First-principles data

## B2 MgY
LDA (VWN) results
density of electronic states g(E) within roughly 0.2 eV on either side of the Fermi level: 1.269 states/eV per atom
mean Fermi speed: 2.936 10⁵ m/s

## hcp Pd, -2% biaxial strain parallel to (10-10)
DFT-PBE results
density of electronic states g(E) within roughly 0.2 eV on either side of the Fermi level: 2.393 states/eV per atom
strain energy E_s: 6.908 meV per atom
mean in-plane normal stress in the tension-positive convention: -3.571 GPa

## Ti2CoAl3 (No. 99), pressure: 5 GPa
DFT-PBEsol results
density of electronic states g(E) within roughly 0.2 eV on either side of the Fermi level: 0.757 states/eV per atom

## NbP (No. 194), starting from the NiAs-type structure
DFT-PBEsol results
density of electronic states g(E) within roughly 0.2 eV on either side of the Fermi level: 0.403 states/eV per atom
E − E(Pnma): -93.54 meV per atom

## GdCuSn (No. 186), -1% axial strain in the [1-100] direction
DFT-PBE results
remark: doubtful
density of electronic states g(E) within roughly 0.2 eV on either side of the Fermi level: 0.177 states/eV per atom
spin polarisation of the electronic states near the Fermi level: 19.89 %

## Ga4C (No. 215)
DFT-PBE results
density of electronic states g(E) within roughly 0.2 eV on either side of the Fermi level: 0.332 states/eV per atom

## ZrPdSe4 (P2/m), -2.4% uniaxial strain along [001]
r2SCAN+rVV10 results
density of electronic states g(E) within roughly 0.2 eV on either side of the Fermi level: 0.255 states/eV per atom

## hexagonal NiSe
DFT-PBEsol results
density of electronic states g(E) within roughly 0.2 eV on either side of the Fermi level: 0.636 states/eV per atom
mean Fermi speed: 4.205 10⁵ m/s

## AuCdSb (F-43m)
r2SCAN+D3(BJ) results
density of electronic states g(E) within roughly 0.2 eV on either side of the Fermi level: 0.266 states/eV per atom
mean Fermi speed: 9.078 10⁵ m/s

## WTa2 (No. 139), in the WMo2 lattice
DFT-PBE results
density of electronic states g(E) within roughly 0.2 eV on either side of the Fermi level: 0.862 states/eV per atom
mean Fermi speed: 5.805 10⁵ m/s

## Cd4Se3Te (No. 166)
TPSS results
density of electronic states g(E) within roughly 0.2 eV on either side of the Fermi level: 0.173 states/eV per atom

## MnCoNi (P3m1), -1.5% biaxial strain in the (0001) plane
WC results
density of electronic states g(E) within roughly 0.2 eV on either side of the Fermi level: 1.628 states/eV per atom
mean Fermi speed: 2.625 10⁵ m/s
largest atomic spin magnetic moment: 0.000 Bohr magnetons

## TiSnSe4, two-dimensional crystal, in-plane ε_xx = ε_yy = +0.75%
PW91 results
remark: doubtful
density of electronic states g(E) within roughly 0.2 eV on either side of the Fermi level: 0.228 states/eV per atom

## Bi2SbS3 (P-3m1)
DFT (r2SCAN) results
density of electronic states g(E) within roughly 0.2 eV on either side of the Fermi level: 0.509 states/eV per atom

## LaAgAu (No. 187)
vdW-DF results
density of electronic states g(E) within roughly 0.2 eV on either side of the Fermi level: 0.851 states/eV per atom
mean Fermi speed: 4.266 10⁵ m/s

## CdI2-type PtSe2, +3% biaxial strain parallel to (0001)
PBE+D3(BJ) results
density of electronic states g(E) within roughly 0.2 eV on either side of the Fermi level: 0.251 states/eV per atom
strain energy E_s: 20.72 meV per atom
mean in-plane normal stress in the tension-positive convention: 5.518 GPa

## CoSi (F-43m)
RPBE results
density of electronic states g(E) within roughly 0.2 eV on either side of the Fermi level: 0.515 states/eV per atom
mean Fermi speed: 5.616 10⁵ m/s

## GaBSb2 (No. 160)
TPSS results
density of electronic states g(E) within roughly 0.2 eV on either side of the Fermi level: 0.053 states/eV per atom

## hexagonal YFeO3 (No. 194), spin-restricted
DFT-PBEsol results
density of electronic states g(E) within roughly 0.2 eV on either side of the Fermi level: 1.259 states/eV per atom
ΔE relative to the FM-initialized calculation: 942.8 meV per Fe atom

## TiMoN (No. 119), +1% axial strain in the [001] direction
RPBE results
density of electronic states g(E) within roughly 0.2 eV on either side of the Fermi level: 0.571 states/eV per atom

## Cu2HN (R3m)
DFT-PBE results
density of electronic states g(E) within roughly 0.2 eV on either side of the Fermi level: 0.175 states/eV per atom
mean Fermi speed: 2.009 10⁵ m/s

## Ta2VSi6 (C222), -1.5% biaxial strain in the (001) plane
DFT (LDA) results
density of electronic states g(E) within roughly 0.2 eV on either side of the Fermi level: 0.417 states/eV per atom

## Si2Mo2CN (No. 65)
DFT-PBEsol results
density of electronic states g(E) within roughly 0.2 eV on either side of the Fermi level: 0.551 states/eV per atom

## TaC (P63/mmc)
DFT-PBE results
density of electronic states g(E) within roughly 0.2 eV on either side of the Fermi level: 0.420 states/eV per atom